Computed values

Calculations on a surface Cu atom (bonded to 9 Cu, and to Br of the adsorbate; level with the adsorbate-free surface's top heavy atom; one of 6 alike) beside reacted Br2 (split into 2 × Br (on Cu)) on bare Cu(111) (coverage 1.14 per nm²) with r2SCAN on r2SCAN+rVV10 geometries (remark: other products may be lower) yield a Bader charge of Cu (ground state) of 0.10 e, a Bader charge of Cu (with the core hole, counting its charge) of 0.60 e and a range of the initial-state Cu 2p3/2 shifts over the like atoms (highest less lowest) of 0.12 eV.